Q: What does HSE06 hybrid DFT give for triclinic ordered PbTe0.1S0.1Se0.8 (P-1)?
A: The energy relative to the composition-weighted average of Pb5SSe4 and Pb5TeSe4 in their C2/m forms is 3.674 meV atom⁻¹.